Calculated properties

Q: What does r²SCAN molecular dynamics give for the recoil ejection of Cu from the surface of copper (111) (clean starting surface, added oxygen coverage 6.1 nm⁻²) (Cu launched straight out along the surface normal, E$_{recoil}$ = 7.139 eV, 9×Cu-Cu + 1×Cu-O bonds, 1.13 Å under the highest atom, A = 0.66 nm², T = 0 K, one run)?
A: The height gained by the copper atom after 98.34 fs is 3.54 Å, the height gained by the copper atom after 122.34 fs is 4.02 Å and the height gained by the copper atom after 158.34 fs is 4.53 Å.